Calculated properties

When magnesium and zirconium co-doped zinc blende AlN, 12.5 at.% Mg and 12.5 at.% Zr on the cation sublattice (stress-free, one quasi-random Al36Mg6Zr6N48 cell) is calculated with DFT-PBEsol (remark: not checked against measurements), the ΔE relative to wurtzite is 109.5 meV per formula unit.
When layered hexagonal (held flat) ZnO with Na on 16.7% of the cation sites and Y on 16.7% of the cation sites (stress-free, one quasi-random Zn32Na8Y8O48 cell) is calculated with r2SCAN+rVV10 (remark: not checked against measurements), the ΔE relative to wurtzite is 32.7 meV per formula unit.